Simulation summary

Formula	Space group	Case	Functional	Remark	Result
Ga1 In1 O3	R3c, #161	Zn(Ga), 25% Zn	r2SCAN+D3(BJ)	-	total magnetization of the cell 1 μB; largest single-site spin moment (m_max) 0.163 μB
cubic TlI	-	V(I)⁰, 32-atom cell	LDA	doubtful	total magnetization of the cell 0.000 μB; largest single-site spin moment (m_max) 0.000 μB
Li2 Mn3 Nb1 O8	C2/m, #12	V(Li)⁰, 28-atom cell	PBE	doubtful: the moment doesn't fit the electron count, so bands are partly filled on this k-mesh	total magnetization of the cell 6.657 μB; largest single-site spin moment (m_max) 3.517 μB
Cd1 O4 Zn3	Amm2, #38	V(Zn)⁰ (site 2 of 2), 32-atom cell	PBEsol	doubtful: the moment doesn't fit the electron count, so bands are partly filled on this k-mesh	total magnetization of the cell 1.719 μB; largest single-site spin moment (m_max) 0.238 μB
Ge1 Mg2 O6 Si1	R3, #146	In(Si), 1 in 4	r²SCAN	-	total magnetization of the cell 1 μB; largest single-site spin moment (m_max) 0.086 μB
Al2 Ga1 In1 Se4	-	V(Al)⁰ (next to 1 In and 3 Se) in a sheet, 32-atom cell	PBEsol	doubtful: the moment doesn't fit the electron count, so bands are partly filled on this k-mesh	total magnetization of the cell 0.500 μB; largest single-site spin moment (m_max) 0.030 μB
Cu3 Mn1 Ni4	I4/mmm, #139	Pd(Cu) (next to 4 Cu and 8 Ni), 16.7% Pd	PBE	-	total magnetization of the cell 11.06 μB; largest single-site spin moment (m_max) 3.495 μB
Al2 As5 Ga3	Cm, #8	Ti(Al) (site 2 of 2), 1 in 6	PBEsol	doubtful: the moment doesn't fit the electron count, so bands are partly filled on this k-mesh	total magnetization of the cell 0.806 μB; largest single-site spin moment (m_max) 0.648 μB
ilmenite NiTiO3	R-3, #148	Fe(Ni), 25% Fe	r2SCAN+rVV10	not the ground state	total magnetization of the cell 10 μB; largest single-site spin moment (m_max) 3.479 μB
Nb3 S4 Se4 Ta1	P3m1, #156	vanadium substitutional on niobium (site 2 of 3), 1 in 9	HSE06	-	total magnetization of the cell 8.551 μB; largest single-site spin moment (m_max) 1.593 μB
Mg4AsCl5	P31m	Te substituting for Cl (site 2 of 2), 1 in 15	PBEsol	-	total magnetization of the cell 0.999 μB; largest single-site spin moment (m_max) 0.420 μB
Mg1 O2 Zn1	P4/mmm, #123	F(i)⁰, 32-atom cell	WC	-	total magnetization of the cell 1 μB; largest single-site spin moment (m_max) 0.565 μB
antiperovskite Na3OBr	-	S(Br), 25% S	LDA	-	total magnetization of the cell 1 μB; largest single-site spin moment (m_max) 0.183 μB
N2 O1 Si1 Ti1	Cc, #9	V(N)⁰ (next to 2 Si and 1 Ti), 30-atom cell	PBE	-	total magnetization of the cell 0.999 μB; largest single-site spin moment (m_max) 0.387 μB
willemite-II Si3N4	I-43d, #220	In(Si), 16.7% In	LDA	doubtful: the moment doesn't fit the electron count, so bands are partly filled on this k-mesh	total magnetization of the cell 0.857 μB; largest single-site spin moment (m_max) 0.097 μB
Ag2 O1	P42/nnm, #134	Pt(Ag), under -0.8% of biaxial strain in the (001) plane, 1 in 16	WC	doubtful: the moment doesn't fit the electron count, so bands are partly filled on this k-mesh	total magnetization of the cell 0.575 μB; largest single-site spin moment (m_max) 0.194 μB
Si3Ge2Sn	P3m1	neutral H interstitial, 24-atom cell	PBEsol	doubtful	total magnetization of the cell 0.196 μB; largest single-site spin moment (m_max) 0.012 μB
Al1 Ga3 N2 P2	Cm, #8	V(Al)⁰, 32-atom cell	r2SCAN+D3(BJ)-ATM	-	total magnetization of the cell 1 μB; largest single-site spin moment (m_max) 0.310 μB
Fe1 K1 Se2	C2, #5	V(K)⁰, 32-atom cell	PBEsol	doubtful	total magnetization of the cell 0.097 μB; largest single-site spin moment (m_max) 2.555 μB
WMo3S8	Pmm2	Bi substituting for Mo (site 2 of 3), 1 in 6	HSE06	doubtful	total magnetization of the cell 1 μB
zinc-blende AlP	F-43m	neutral Al vacancy, 32-atom cell	LDA	doubtful: the moment doesn't fit the electron count, so bands are partly filled on this k-mesh	total magnetization of the cell 1.889 μB; largest single-site spin moment (m_max) 0.370 μB
Al1 O4 Ta1	Pbcn, #60	W(Ta), 1 in 8	PBEsol	-	total magnetization of the cell 1 μB; largest single-site spin moment (m_max) 0.361 μB
GaAlAsSb	R3m	neutral As-on-Ga antisite, under +0.8% of biaxial strain in the (0001) plane (on the ordered crystal's own axes), 28-atom cell	r²SCAN	doubtful	total magnetization of the cell 0.000 μB
MoS2	-	Re substituting for Mo in a sheet, 14.3% Re	TPSS	doubtful: the moment doesn't fit the electron count, so bands are partly filled on this k-mesh	total magnetization of the cell 0.556 μB; largest single-site spin moment (m_max) 0.206 μB